formula  system  method  remark  log10(uptake rate on H-terminated Si / uptake rate on SiO2) at 250 °C  log10(uptake rate on H-terminated Si / uptake rate on SiO2) at 400 °C  log10(uptake rate on H-terminated Si / uptake rate on SiO2) at 550 °C
H-terminated Si(100)-(2×1) (one H per dimer atom) vs. a-SiO2 (4.1 OH/nm²)  initial uptake of MoCl5 after the inhibitor trimethoxy(propyl)silane (100 Pa; a layer with a one-molecule gap in each cell wherever it stays), precursor pressure at the surface 10 Pa  transition-state theory on HSE06-D3(BJ)//r2SCAN+rVV10 (no better than guessing on published processes)  r2SCAN+rVV10 missed its lab check on sticking probabilities; first steps on ideal surfaces, not a film's selectivity; one patch of a glass that a learned potential made; the slab has a lower form; this approach missed its lab check on selectivity; uptake on SiO2 may be too low  -1.2  -1.0  -0.7